We ran HSE06-D3(BJ)//r2SCAN+rVV10 on the reaction SiMe3(NHSiMe3) → SiMe3* + NHSiMe3* (dissociative adsorption) on clean Si(100) p(2×2) with buckled dimers (periodic cell with a 1.18 nm² cross section) (remark: its k-points omit Γ, so the gap may be too wide) and found that its calculated electronic gap of the thin slab model with its surface states prior to the reaction step is 0.80 eV, its vacuum-referenced highest occupied level of the unreacted slab is -5.50 eV, its slab LUMO energy relative to vacuum before the reaction step is -4.70 eV, its calculated thin-slab E_g at the TS including surface states is 0.87 eV and its calculated band gap E_g of the thin slab with its surface states in the product-adsorbed configuration is 0.95 eV.
When the reaction N-SiH2(SiH3)* + NH3 → N-SiH2(NH2)* + SiH4 (co-reactant's ligand exchange; following N-H* + Si3H8 → N-SiH2(SiH3)* + SiH4; the grafted Si is bonded to one NH of the surface) on (0001)-oriented beta-Si3N4 with surface concentrations of 6.0 NH2/nm2 and 6.0 NH/nm2 (periodic cell with a 1.50 nm² cross section) is calculated with r2SCAN+rVV10, the calculated electronic gap of the thin slab model with its surface states prior to the reaction step is 3.89 eV and the calculated thin-slab E_g at the TS including surface states is 3.08 eV.
We ran HSE06-D3(BJ)//r2SCAN+rVV10 on the reaction O-H* + SiH(NMe2)3 → O-SiH(NMe2)2* + HNMe2 (first ligand exchange) on hydroxylated monoclinic-phase HfO2(-111) at 2.3 terminal plus 2.3 bridging OH per nm² (periodic cell with a 1.31 nm² cross section) (remark: other bonds change too) and found that its calculated thin-slab band gap including surface states after the reaction and removal of any gaseous product is 4.27 eV, its slab HOMO energy vs. vacuum after reaction (any gas-phase product removed) is -5.62 eV and its slab LUMO energy relative to vacuum after the reaction step (any gaseous product removed) is -1.35 eV.
We ran HSE06-D3(BJ)//r2SCAN+rVV10 on the reaction WF6 → WF5* + F* (dissociative adsorption) on SiO2(0001) (α-quartz, bare, siloxane termination) (periodic cell with a 1.44 nm² cross section) (remark: one edge is a state of the slab's back) and found that its calculated electronic gap of the thin slab model with its surface states prior to the reaction step is 7.71 eV, its vacuum-referenced highest occupied level of the unreacted slab is -9.71 eV, its slab LUMO energy relative to vacuum before the reaction step is -2.00 eV and its calculated thin-slab E_g at the TS including surface states is 4.42 eV.
We ran HSE06-D3(BJ)//r2SCAN+rVV10 on the etch step (*Ge)(*Si)(*SiH)GeH + HCl(g) → (*Si)(*SiH)GeHCl + *GeH (HCl breaking the Ge-Ge back bond) on (2×1) Si0.5Ge0.5(100) with one hydrogen atom chemisorbed on each atom of the surface dimers (Ge site, starting neighbours H 1.54 Å, Si 2.40 Å, Si 2.46 Å, Ge 2.44 Å, the 2.44 Å bond breaks, 1.22 nm² surface cell) (remark: its k-points omit Γ, so the gap may be too wide; one random arrangement of the alloy) and found that its calculated thin-slab bandgap (before the etch step, surface states included) is 2.07 eV, its vacuum-aligned HOMO level of the starting slab is -5.26 eV, its lowest unoccupied level of the slab relative to the vacuum level before reaction is -3.19 eV, its calculated thin-slab band gap including surface states after the reaction step and removal of any gaseous product is 2.17 eV, its slab HOMO energy vs. vacuum after reaction, with any gas-phase product removed is -5.60 eV and its lowest unoccupied energy level of the slab relative to vacuum after the reaction step and removal of any gaseous product is -3.43 eV.
We ran HSE06-D3(BJ)//r2SCAN+rVV10 on the etch step (*Ge)GeBr3 + H2O(g) → *GeH + GeBr3(OH)(g) (H2O breaking the last Ge-Ge back bond) on Ge(111), with one H on each top Ge atom (1.25 nm² cell) (remark: its electronic state is in doubt; its k-points omit Γ, so the gap may be too wide) and found that its calculated E_g of the thin slab at the TS, surface states included is 0.43 eV.